First-principles data

## CdHgSSe (P3m1)
LDA results
bulk modulus: 63 GPa

## LiCuHgI4 (lithium copper mercury iodide) (P222)
PBE results
bulk modulus: 13 GPa

## Zn5Se4Te (R3m)
PET-OMat-S (machine-learned potential) results
bulk modulus: 52 GPa

## Hf2ZrS4Te2 (C2/m)
r2SCAN+D3(BJ) results
bulk modulus: 30 GPa

## Al4Sb3As (P-43m)
LDA results
bulk modulus: 60 GPa

## InAlPSb (Pm)
PET-MAD-S 1.6 (machine-learned potential) results
bulk modulus: 57 GPa

## HfZr2SSe5 (Cm)
PET-OMAD-S+D3(BJ) (machine-learned potential) results
bulk modulus: 44 GPa

## Cu3AgSO (R3m)
r2SCAN results
bulk modulus: 61 GPa

## Cd2SSe (Pmn21)
PBEsol results
bulk modulus: 57 GPa

## Sn3Si (tin silicide) (P-4m2)
PBEsol results
bulk modulus: 49 GPa

## NaLiTa2O6 (sodium lithium tantalum oxide) (R3)
PBEsol results
bulk modulus: 121 GPa

## Ti2GaAl (Pmmm)
PET-MAD-S 1.6 (machine-learned potential) results
bulk modulus: 111 GPa

## Pt-Cu-Al compound PtCuAl2 (P4/mmm)
PET-OMat-S (machine-learned potential) results
bulk modulus: 151 GPa

## MgCd3Zn4O8 (magnesium cadmium zinc oxide) (P3m1)
MACE-MPA-0+D3(BJ) (machine-learned potential) results
bulk modulus: 112 GPa

## MoW2O9 (Cmmm)
r2SCAN results
bulk modulus: 188 GPa

## CaMgSi (calcium magnesium silicide) (F-43m)
PBE results
bulk modulus: 44 GPa

## K3RbH4 (potassium rubidium hydride) (Pm-3m)
PBEsol results
bulk modulus: 14 GPa

## InAlS3 (indium aluminum sulfide) (R3c)
PET-MAD-S 1.6 (machine-learned potential) results
bulk modulus: 88 GPa

## Ni2CdO4 (nickel cadmium oxide) (I4_1/a)
PET-OMat-S (machine-learned potential) results
bulk modulus: 128 GPa

## Na12Zn2SeS7 (P3m1)
PET-OMat-S (machine-learned potential) results
bulk modulus: 30 GPa

## WMoO6 (Pm)
rVV10 results
bulk modulus: 65 GPa

## MgZnSn2O6 (magnesium zinc tin oxide) (R3)
rigid-ion Morse (force field) results
bulk modulus: 158 GPa

## Ge5Si9 (Imm2)
PBEsol results
bulk modulus: 81 GPa

## MgLaAuAl (F-43m)
PET-OMat-S (machine-learned potential) results
bulk modulus: 60 GPa

## AlGaTeSe (P3m1)
PET-OMat-S+D3(BJ) (machine-learned potential) results
bulk modulus: 28 GPa

## CoPt3Pd8Ni4 (R3m)
MACE-MPA-0 (machine-learned potential) results
bulk modulus: 184 GPa

## SiGeC2 (P-4m2)
r2SCAN results
bulk modulus: 212 GPa

## Al4SbAs3 (P-43m)
PET-OMat-S (machine-learned potential) results
bulk modulus: 62 GPa

## Nb4CN (P2_1/m)
PET-OMAD-S (machine-learned potential) results
bulk modulus: 204 GPa

## MgZnSe2 (magnesium zinc selenide) (R3m)
PBEsol results
bulk modulus: 55 GPa

## zinc-blende ZnO
PBE results
bulk modulus: 131 GPa
expt.: ZnO (hexagonal, P63mc): bulk modulus 143 GPa (293 K, polycrystal average from single-crystal data)

## Mg3Se2S (Cmc2_1)
PBEsol results
bulk modulus: 51 GPa